Computed values

- clean surface of InGaZnO4 in the amorphous phase, surface Zn atom (bonded to 3 O, and to O of the adsorbate; 1.6 Å below the adsorbate-free surface's top heavy atom) beside intact adsorbed EtOH, coverage 0.86 per nm²: r2SCAN ΔSCF on r2SCAN+rVV10 geometries (remark: its lab check passed, but had no case like this; one small patch, and a learned potential made the glass) EB(Zn 2p3/2) − EB(substrate Zn 2p3/2) 0.33 eV, initial-state Zn 2p3/2 chemical shift referenced to the substrate signal 0.13 eV, final-state contribution to the Zn 2p3/2 core-level shift relative to the substrate peak 0.20 eV